Computed values

## rock-salt PbSe (Fm-3m), neutral Pb vacancy
r2SCAN+rVV10 results
change in net magnetic moment per vacancy: 0.00 Bohr magnetons

## Mg7CdIn8Se16S4 (P3m1, no. 156)
HSE06+D3 results
calculated band gap Eg: 1.7 eV

## Y4HfN5 (I4/m, no. 87), V_N[0], nitrogen-rich environment
r2SCAN meta-GGA results
ΔEf: 4.2 eV

## ScGe (Pnma, no. 62)
r2SCAN meta-GGA results
formation energy: -0.9 eV per atom

## zinc-blende ZnPo(110) surface
HSE06, as a correction to r2SCAN+rVV10 results
HSE06-calculated ionization energy (IE): 5.06 eV
HSE06 electron affinity: 4.53 eV

## Pd8CuAu2(100) surface (C2/m, no. 12)
r2SCAN meta-GGA results
workfunction: 5.1 eV

## stannite Cu2HgSnTe4
r2SCAN meta-GGA results
bulk modulus: 49 GPa

## Hf32O (Pm-3m, no. 221), NSP calculation
r2SCAN meta-GGA results
mean atomic volume: 22 Å³ per atom